First-principles data

r²SCAN predicts that CrSi11O25 (C2) has a formation energy per atom of -2.86 eV per atom. r2SCAN+U gives Li4WO5 (P-1) a formation energy per atom of -2.37 eV per atom. r²SCAN gives Cu2Mn4TeSe6S (R-3m) a formation energy per atom of -0.61 eV per atom. HSE06+D3 gives CsLiWS4 (I-4) a formation energy per atom of -0.99 eV per atom. r²SCAN gives YInAs2 (P3m1) a formation energy per atom of -0.87 eV per atom. HSE gives TiSi2O6 (I-42d) a formation energy per atom of -2.99 eV per atom. r²SCAN gives KSn2Ge3 (C2/m) a formation energy per atom of -0.05 eV per atom. r²SCAN gives ZnTcO3F3 (Pmn21) a formation energy per atom of -1.94 eV per atom.